Simulation summary

Calculations on YSc2Ga3N6 [P-3m1] with DFT (PBEsol) (remark: doubtful) yield a mean high-frequency relative permittivity of 10.96 and a n_∞ (orientational average) of 3.311.